First-principles data

[r2SCAN] Mn₈TiZr₃ [P3m1] (remark: metallic, and in good metals electrons carry most of the heat): B/G = 1.04, speed of longitudinal sound waves = 5.41 km/s, transverse speed of sound = 3.52 km/s, average sound velocity = 3.86 km/s, Debye temperature θ_D = 455 K, glass limit of κ_lat = 1.1 W/m-K
[r2SCAN] Ca₂Ge₃Pd₄Si [P-4m2]: ρλ along the worst axis = 31.4 ×10⁻¹⁶ Ω m²